{"formula": "CaCNSb", "sg": "R3m", "case": "pressure: 1 GPa", "xc": "GGA-PBEsol", "volume change [%]": -3.515}
{"formula": "ScGaN2", "sg": "P4/mmm", "case": "pressure: 3 GPa", "xc": "GGA-PBE", "volume change [%]": -1.508}
{"formula": "PbMgS2", "sg": "R3m", "case": "pressure: 4 GPa", "xc": "DFT-LDA", "volume change [%]": -7.635}
{"formula": "PbZn4Se5", "sg": "I4/mmm", "case": "at 4 GPa", "xc": "GGA-PBEsol", "volume change [%]": -5.043}
{"formula": "GaAl2SbAs2", "sg": "I-4m2", "case": "at 4 GPa", "xc": "GGA-PBE", "volume change [%]": -5.852}
{"formula": "TaVCSi", "sg": "R3m", "case": "at 5 GPa", "xc": "GGA-PBE", "volume change [%]": -2.496}
{"formula": "SnBi2Te4", "sg": "I-4m2", "case": "pressure: 3 GPa", "xc": "GGA-PBE", "volume change [%]": -6.835}
{"formula": "MgSnPbBr6", "sg": "P312", "case": "at 2 GPa", "xc": "GGA-PBEsol", "volume change [%]": -5.262}
{"formula": "Al3PAsSb", "sg": "P3m1", "case": "pressure: 8 GPa", "xc": "GGA-PBE", "volume change [%]": -9.687}
{"formula": "Si7C6Ge", "sg": "R3m", "case": "at 3 GPa", "xc": "rev-vdW-DF2", "volume change [%]": -2.095}
{"formula": "B11 TiAg", "sg": "P4/nmm", "case": "at 6 GPa", "xc": "GGA-PBEsol", "volume change [%]": -4.350}
{"formula": "BaZnSe2", "sg": "P3m1", "case": "pressure: 1.5 GPa", "xc": "GGA-PBE", "volume change [%]": -5.133}